Compound, Case, Method, Remark, Most stable defect charge state with the Fermi energy at the valence-band maximum of GaN [e], Thermodynamically stable charge state at E_F = E_CBM in GaN [e]
H interstitial near the SiO2/GaN(1-100) interface, "d = 1.9 Å from interface 2 into a-SiO2, bonding: 1 O (q = +1), 1 Si (q = -1)", HISS, one site in one model; shallow levels aren't counted; its depth differs with its charge, 1, -1
substitutional Zn on the Ga site near the interface of Si3N4 on the polar faces of GaN, "depth 3.5 Å in the GaN, Ga-polar (0001) face against Si3N4, interface 1", TASK, one site in one model; shallow levels aren't counted, 0.00, -1